First-principles data

Compound  Space group  System  Theory  Remark  Lattice thermal conductivity (T = 300 K, boundary mean free path Λb = 20 nm) [W/m·K]  Lattice thermal conductivity (T = 300 K, boundary mean free path Λb = 100 nm) [W/m·K]  Lattice thermal conductivity (T = 300 K, boundary mean free path Λb = 1000 nm) [W/m·K]
4H-SiC  P63mc  Mn on Si's site, 4H polytype, quasi-cubic (k) Si site, charge -2, 5 unpaired electrons, no free-carrier scattering, 1e20 defects/cm³, averaged over directions  HSE06 (partly with r2SCAN force constants) + T-matrix and Boltzmann transport  the same calculation in r2SCAN missed its lab check on dopants that give free carriers; the defect's scattering is probably a little low; leaves out scattering by the defect's spin or reorientation  25.5  54.3  100